Calculated properties

HF adsorbed on Ir(111), with a quarter layer of O in fcc hollows (2×2), coverage 0.98 per nm², intact; r²SCAN+rVV10 (remark: at best metastable, as a reacted form is lower in r2SCAN+rVV10); shortest adsorbate–surface F–Ir distance: 2.57 Å; minimum H-bond length, adsorbate F-H···O (H···acceptor distance): 1.95 Å; largest-magnitude change in F-H bond length on adsorption (signed): 0.018 Å